First-principles data

SevenNet-l3i5 (machine-learned potential) run on ZrMg2GeO6 (space group R3) finished: V/N = 11.0 Å^3/atom
DFT-LDA run on CuPbS2 (space group P4/mmm) finished: V/N = 19.6 Å^3/atom